First-principles data

Q: What does DFT-LDA give for Pca2₁ ZrO$_{2}$ with 3.12% Zn on cation sites, compensated by vacancies on 1.56% of O sites ((001) film, +2% biaxial strain, one Zr$_{31}$ZnO$_{63}$ SQS) (remark: not checked against measurements)?
A: The lattice constant a is 5.310 Å, the lattice constant b is 5.114 Å and the lattice constant c is 4.978 Å.

Q: What does DFT (r2SCAN) give for C on the O site next to Li in an interstitial position in baddeleyite-type HfO$_{2}$ (charge +1, on the O site with 4 Hf at 2.14 to 2.25 Å, atom: C with 1 O at 1.63 Å, 4 Hf at 2.13 to 2.33 Å and 1 Li at 2.26 Å, part of the defect)?
A: The Bader charge of C (ground state) is -1.17 e.

Task: estimate the r2SCAN+rVV10 result for the reaction SiH2Cl2(g) + H* → SiH2Cl* + HCl(g) (exchange with a surface group; the molecule's Cl atom bonds to the surface group's H atom, and the rest of the molecule stays on the surface) at a surface N atom on AlN(000$\bar{1}$) covered with H (top layer 75% H-covered, surface cell of 1.00 nm²) (remark: not checked against measurements).
Answer: adsorption energy before reaction (negative if bound) -1.56 eV, reaction energy (from the separated reactants to the separated products) 0.18 eV, reaction energy (from the separated reactants to the adsorbed products, before desorption) -0.12 eV and desorption energy of the gaseous product 0.29 eV

Task: estimate the DFT-LDA result for Pca2₁ Hf$_{0.25}$Zr$_{0.75}$O$_{2}$ with 6.25% Y on cation sites, compensated by vacancies on 1.56% of O sites (zero external stress, one Zr$_{23}$Hf$_{7}$Y$_{2}$O$_{63}$ SQS supercell, one domain, index 1 for the long axis and 3 for the polar axis, pointing along P relative to fluorite) (remark: not checked against measurements).
Answer: elastic constant C11 387 GPa, elastic constant C22 384 GPa, elastic constant C33 374 GPa, elastic constant C23 132 GPa, elastic constant C13 131 GPa and elastic constant C12 164 GPa

Task: estimate the PBEsol ΔSCF on r2SCAN+rVV10 geometries result for a Ga atom (in C4H11GaN2; bonded to 2 N, and to 2 O of the surface) of the adsorbed product of the step O-Ga(NMe2)2* + H → O-Ga(NMe2)(NMeCH2)* + H2 (earlier: Ga(NMe2)3 monomer binds at O-H and loses NMe2 as HNMe2) on α-cristobalite SiO$_{2}$(101) slab with single (Q3) silanols at a coverage of 4.9 nm⁻² (adsorbed at an areal density of 0.61/nm²) (remark: not checked against measurements; the product may have lower forms).
Answer: core-level Ga 2p3/2 binding-energy shift (relative to Ga bonded to 3 N in gaseous Ga(NMe2)3) 0.99 eV

Q: What does hybrid DFT (HSE06) give for Rh on the Ti site in rutile TiO$_{2}$ [P4$_{2}$/mnm, no. 136] (charge 0, spin 1/2, about C2h symmetry, nucleus: O with 2 Ti at 1.93 to 1.98 Å and 1 Rh at 1.98 Å, 1.98 Å from the atom with the most spin, mean of 2 alike)?
A: The net p spin on the atom (in its PAW sphere) is 0.034 electrons.

Q: What does BEEF-vdW on rev-vdW-DF2 geometries give for an ordered monolayer of the silanetriol C11H27NO3Si (O-H* + R-Si(OH)3 → O-Si(OH)2R* + H2O, R = 11-aminoundecyl) on hydroxylated α-Al$_{2}$O$_{3}$(0001) slab with 15.3 bridging OH per nm² of surface (surface density 5.11 molecules per nm², 1 in each cell) (remark: not checked against measurements; the silanes aren't cross-linked)?
A: The reaction energy per molecule (from the uncoated surface and the gas, negative if favourable) is -0.31 eV.

Q: What does PBEsol on HSE06 geometries give for an O vacancy (charge 0; 2.7 Å into the amorphous SiO2 from the interface; nearest its centre are Si at 1.2 Å, Si at 1.5 Å and O at 2.2 Å) in a stack of SiO$_{2}$ on (001) silicon under 1.5% in-plane biaxial compression (remark: atoms' shifts narrowly missed their lab check; one small model of the interface)?
A: The initial-state O 1s binding-energy shift caused by the defect (one atom 2.5 Å from the defect's centre, the higher in value of 2 sorts there) is 0.01 eV, the initial-state O 1s binding-energy shift caused by the defect (one atom 2.7 Å from the defect's centre) is -0.06 eV, the initial-state O 1s binding-energy shift caused by the defect (one atom 3.1 Å from the defect's centre) is 0.08 eV, the initial-state Si 2p binding-energy shift caused by the defect (one atom 3.5 Å from the defect's centre) is 0.12 eV, the initial-state Si 2p binding-energy shift caused by the defect (one atom 3.6 Å from the defect's centre) is 0.05 eV and the initial-state O 1s binding-energy shift caused by the defect (one atom 3.7 Å from the defect's centre, the lower in value of 2 sorts there) is -0.05 eV.